{"compound": "gaseous IrCl(OH)", "system": "name: chloro(hydroxo)iridium", "method": "ωB97M-V//ωB97X-D3(BJ)", "remark": "a ground state's spin is unsure; spin-contaminated; not a one-electron transition, so may not be a spectrum's first strong band", "change in the cation's energy on relaxing from the neutral's geometry [eV]": -0.10}
{"compound": "gaseous MoCl4(OMe)", "system": "name: tetrachloro(methoxo)molybdenum", "method": "ωB97M-V//ωB97X-D3(BJ)", "change in the cation's energy on relaxing from the neutral's geometry [eV]": -0.38, "change in the anion's energy on relaxing from the neutral's geometry [eV]": -0.51}
{"compound": "gaseous Ru(Me-amd)", "system": "name: (N,N'-dimethylacetamidinato)ruthenium", "method": "ωB97M-V//ωB97X-D3(BJ)", "remark": "a ground state's spin is unsure; not a one-electron transition, so may not be a spectrum's first strong band", "change in the cation's energy on relaxing from the neutral's geometry [eV]": -0.62}
{"compound": "gaseous InF3(thf)", "system": "name: trifluoro(tetrahydrofuran)indium", "method": "ωB97M-V//ωB97X-D3(BJ)", "change in the cation's energy on relaxing from the neutral's geometry (the cation is rearranged) [eV]": -1.68, "change in the anion's energy on relaxing from the neutral's geometry (the anion is in loosely held pieces) [eV]": -1.46}
{"compound": "gaseous Si(iPr)4", "system": "name: tetraisopropylsilane", "method": "ωB97M-V//ωB97X-D3(BJ)", "change in the cation's energy on relaxing from the neutral's geometry [eV]": -0.89}
{"compound": "gaseous HfHCl", "system": "name: chlorohydridohafnium", "method": "ωB97M-V//ωB97X-D3(BJ)", "remark": "spin-contaminated", "change in the cation's energy on relaxing from the neutral's geometry [eV]": -0.41, "change in the anion's energy on relaxing from the neutral's geometry [eV]": -0.15}
{"compound": "gaseous CuCp(C2Me2)", "system": "name: (2-butyne)(cyclopentadienyl)copper", "method": "ωB97M-V//ωB97X-D3(BJ)", "change in the cation's energy on relaxing from the neutral's geometry [eV]": -0.11}
{"compound": "gaseous SnOCl", "system": "name: chlorooxotin", "method": "ωB97M-V//ωB97X-D3(BJ)", "change in the cation's energy on relaxing from the neutral's geometry (the cation is rearranged) [eV]": -1.63, "change in the anion's energy on relaxing from the neutral's geometry [eV]": -0.46}